adsorbed Al(CH₃)I₂ on Mo(110) by detailed balance with unit sticking on optB88-vdW//rev-vdW-DF2 (remark: the same calculation in rev-vdW-DF2 missed its lab check on binding energies; a bond is so stretched that an adsorbate may be little more than its pieces; a pose with a barely broken bond is lower; some starts fell apart, so it may be short-lived) → log10 of the desorption rate constant in s⁻¹ at 200 °C -24.3, log10 of the desorption rate constant in s⁻¹ at 300 °C -17.1, log10 of the desorption rate constant in s⁻¹ at 400 °C -12.0
Mg adatom on a free-standing 1H-TaS₂ monolayer containing a single top-layer S vacancy, adatom arriving from the upper side, at its relaxed position, 47-atom periodic layer by rev-vdW-DF2 → work function Φ from the vacuum level on the atom's side 5.41 eV